Compound; Space group; Case; Theory; Remark; Result
clean (0001) face of Al2O3 in the alpha phase; -; "surface Al atom (bonded to 5 O; 0.7 Å below the adsorbate-free surface's top heavy atom) beside intact adsorbed MgCp2, coverage = 0.73/nm2"; r2SCAN on r2SCAN+rVV10 geometries; partly dissociated, with a bond stretched by over 18%; "net Bader charge of the aluminum atom in the ground state 2.48 e; Bader atomic charge q(Al) in the core-hole final state, hole charge counted 2.91 e"
[Zn(CH3S)(H2O)4]⁺(aq); -; "distorted trigonal bipyramidal, singlet, ligand bound by 1 thiol S; ligand, in any protonation state: methanethiolate"; ωB97M-V/SMD//B3LYP-D4 with no outer waters; -; "E_HOMO -8.269 eV; LUMO level (possibly a diffuse orbital) 0.484 eV; Gibbs energy of solvation in a continuum solvent -348.0 kJ/mol; μ (center-of-mass origin) 10.94 D"
Ir; Fm-3m, cubic; freestanding 1.16-nm-thick (100)-oriented thin film, slab of 6 atomic layers, ordered N adlayer (6.7 atoms/nm²) on the top surface; r²SCAN; the adsorbed layer is unstable against desorbing as molecules; "relaxed interlayer distance between layers 1 and 2 from the top 1.996 angstrom; relaxed interlayer distance between layers 2 and 3 from the top 1.879 angstrom; relaxed interlayer distance between layers 3 and 4 from the top 1.948 angstrom"
loss of one O atom from adsorbed WOF2 to the W(110) surface, leaving WF2* and O*; -; -; harmonic transition-state theory on rev-vdW-DF2; "this method missed its lab check on barriers; the barrier may be too low, as DFT didn't follow the whole path"; "log10 of the rate constant of the forward reaction in s⁻¹ at 200 °C 9.1; log10 of the rate constant of the forward reaction in s⁻¹ at 300 °C 9.7; log10 of the rate constant of the forward reaction in s⁻¹ at 400 °C 10.2; log10(k_rev/s⁻¹) at 300 °C, per site at unit coverages 4.4; log10 of the reactive sticking probability at 300 °C 0.0"
Si-alloyed polar Pca2₁ HfO2 with Si on 6.25% of cation sites; -; (001) thin film under -1% epitaxial strain, equal biaxial, one Hf30Si2O64 SQS supercell, single-domain, Cartesian 1 along the longest lattice vector of the polar cell, 3 along +P with fluorite as the zero of polarization; r²SCAN; not checked against measurements; effective piezoelectric coefficient d33,f of a clamped film along the film normal -4.16 pm/V
(Fe_Ti–V_O) defect associate at the 180° domain wall lying in the (100) plane of tetragonal PbTiO3; -; a and b lattice-matched to SrTiO3, defect complex of charge +1 at fractional coordinates (0.5, 0.5, 0.5) and (0, 0.5, 0.5) of the nonpolar parent phase, one per 65 Å² of wall, flat-wall motion imposed; r2SCAN+rVV10; not checked against measurements; domain-wall motion barrier without the defect, for the same wall area 0.317 eV
bare Pt(111); -; "reaction MoCl5 → MoCl4* + Cl* at a full inhibitor layer of bis(dimethylamino)dimethylsilane (bound by SiMe2(NMe2)2 → SiC6H17N2* + ½ H2; 1.2 per nm²), 1.67 nm² cell, gas at 10 Pa"; transition-state theory on rev-vdW-DF2//r2SCAN+rVV10; "not checked against measurements; its electronic state is in doubt; with estimated vibrations"; "Arrhenius Ea of the reaction from the adsorbed state at 400 °C 0.22 eV; log10(k/s⁻¹) from the adsorbed state at 400 °C 11.5; log10 of the reverse rate constant in s⁻¹ at 400 °C 11.6; lg(rf / s⁻¹) per site, reverse reaction excluded, T = 400 °C 4.1"
adsorbed WO2Cl2 on alpha-cristobalite SiO2(101), 4.9 single SiOH/nm²; -; molecular adsorption, coverage 0.61 nm⁻²; r2SCAN+rVV10; -; "shortest W(adsorbate)-O(surface) bond length 2.47 angstrom; length of the shortest O-H···O H-bond, measured from the surface H atom to the acceptor 1.91 angstrom; maximum change in W–O bond length upon adsorption 0.027 angstrom; maximum change in W–Cl bond length upon adsorption 0.018 angstrom"
monoclinic HfO2; -; silicon-nitrogen pair (Si_{Hf}–N_{i}), charge 0, spin 1/2, about C1 symmetry, nucleus: Hf with 6 O at 2.03 to 2.21 Å and 1 N at 2.32 Å, 2.32 Å from the atom with the most spin; DD-PBE0 on HSE06 geometries; this charge is never the stable one; site spin magnetisation (Voronoi-cell integration) -0.001 electrons
Ru(PF3)5 on O/Ru(0001) at an O precoverage of 7.5 atoms/nm²; -; cell cross-section 1.59 nm^2; rev-vdW-DF2; -; "net atoms-in-molecules (AIM) charge of the adsorbate -0.03 e; work function change upon adsorption, ΔΦ -0.20 eV; ω_max of the adsorbate (harmonic) 901 1/cm"
an antiparallel bilayer of ZrSe2 midway between AbC AcB and AbC BaC stacking; -; under a vertical pressure of 4 GPa, sites lettered from the bottom, anions in capitals; optB86b-vdW; "not checked against measurements; sensitive to the choice of valence shells"; "enthalpy relative to the AbC AcB stacking configuration 36.45 meV per unit cell; vertical separation between the closest atomic planes of neighboring layers 2.787 angstrom"
single H atom on freestanding pristine 1L h-BN; -; where the atom lands; r2SCAN+rVV10; -; harmonic wavenumber of the guest with the sheet held still (3rd highest mode, negative if imaginary) -203 cm-1
gas-phase abstraction Ru(dmpd)2 + OH → Ru(CH3C(CH2)CHC(CH2)CH2)(dmpd) + H2O; -; dmpd: 2,4-dimethylpentadienyl; PW6B95-D3(BJ)//ωB97X-D3(BJ); the same calculation in ωB97M-V missed its lab check on transition metals' reaction enthalpies; heat of reaction ΔH at 298 K -80.2 kJ/mol
NiAl(110) (clean surface); -; "F atom (bonded to Al of the surface; one of 2 alike) of reacted SF6 (split into F3S (on Ni) and 3 × F (on Al)), coverage = 1.08/nm2"; r2SCAN on r2SCAN+rVV10 geometries; other products may be lower; "net Bader charge of the fluorine atom in the ground state -0.87 e; Bader atomic charge q(F) in the core-hole final state, hole charge counted -0.08 e; core-hole-induced increase in the adsorbate's Bader electron count (overestimates CT) 0.40; difference between the highest and lowest initial-state F 1s shifts of like atoms 0.14 eV"
gas-phase dissociative electron attachment e⁻ + RuMeCl2 → RuCl2⁻ + CH3; -; -; CCSD(T)//ωB97X-D3(BJ); not checked against measurements; thermodynamic energy threshold E_thr at 0 K -0.74 eV
monoclinic Ga2O3; -; gallium monovacancy (V_{Ga}), 4-fold O-coordinated Ga site, mean distance 1.84 Å, total magnetic moment 1 μB for q = 0 and 2 μB for q = -1, metastable configuration for q = 0; r²SCAN; "one charge is never the lowest (negative U); may be a broken-symmetry spin state; such energies were too low in their lab check"; vertical transition energy for radiative electron capture, initial charge state 0 1.59 eV
4H-SiC(000-1), otherwise H-terminated; -; "reaction SiH3* → SiH2* + H* (decomposition of an adsorbed fragment; the group's H moves to a surface C atom that is two bonds from its site) at two neighbouring top atoms (C-SiH3 and bare C), periodic surface cell, 0.98 nm²"; ωB97M-V//r2SCAN+rVV10; r2SCAN+rVV10 missed its lab check on barriers; "forward activation energy 0.82 eV; activation energy for the back reaction 1.31 eV"
appearance of H⁺ from gaseous Co(O)H2 under electron impact (co-products: Co(O)H + 2 e⁻); -; -; CCSD(T)//ωB97X-D3(BJ); "not checked against measurements; some of this molecule's thresholds have a large triples correction; spin-contaminated; a species has a lower, rearranged form; the neutral has a lower form"; thermodynamic energy threshold E_thr at 0 K 15.19 eV
Ga-Zn-O in the amorphous phase (Ga:Zn at. ratio 1:1); -; O atom (bonded to 2 Ga and 1 Zn at 1.82 to 1.98 Å) (the lower in coupling of 2 such), defect-free, melt-quenched sample 2; r2SCAN with semicore states; "such values missed their lab check; a learned potential made the glass"; C_Q(¹⁷O) 4.45 MHz
amorphous InGaZnO4; -; "O atom (bonded to 3 In and 1 Zn; 3.63 Å from the defect) at interstitial H (charge -1; as H on metal; nearest metals Zn at 1.6 Å, Ga at 1.9 Å, Zn at 2.7 Å, Zn at 3.0 Å and Zn at 3.6 Å)"; r²SCAN; "not checked against measurements; a learned potential made the glass; usually not the lowest form at this charge; without the cell's charged background, about 0.2 eV higher per unit of positive charge; with the core hole its sign may differ"; "initial-state O 1s core-level binding energy shift relative to the O average in the defect-free film 0.24 eV; initial-state ΔBE(O 1s) vs. the same atom without the defect -0.04 eV"
insertion channel of the gas-phase SiF2 + AlF3 reaction leading to Al(SiF3)F2; -; -; CCSD(T)//ωB97X-D3(BJ); -; heat of reaction ΔH at 298 K -106.6 kJ/mol
bare Mo(110) versus dried amorphous SiO2, with strained, exposed Si and 1.4 free OH per nm²; -; initial uptake of Mo(CO)6 with no inhibitor, precursor supplied at 10 Pa; transition-state theory on r2SCAN+rVV10 (no better than guessing on published processes); "this method missed its lab check on sticking probabilities; first steps on ideal surfaces, not a film's selectivity; one patch of a glass that a learned potential made; the slab has a lower form; this approach missed its lab check on selectivity; uptake on Mo(110) may be too high"; "log10 of the uptake rate on Mo(110) over that on dried SiO2 (150 °C) 12.7; log10 of the uptake rate on Mo(110) over that on dried SiO2 (250 °C) 11.0; log10 of the uptake rate on Mo(110) over that on dried SiO2 (350 °C) 9.8"
B2H6 adsorbed on the clean RuAl(110) surface; -; molecular adsorption, coverage 1.00 nm⁻²; RPBE; at best metastable, as a reacted form is lower in r2SCAN+rVV10; shortest B(adsorbate)-Ru(surface) bond length 2.25 angstrom
the reaction Co(NO)* → Co* + NO* on Al/Co-terminated CoAl(110); -; -; RPBE//rev-vdW-DF2; "this method puts whole depositions too far uphill; may include the slab's own magnetism; the program warned about an electronic state"; surface reaction energy ΔE, each adsorbate in its own cell 0.12 eV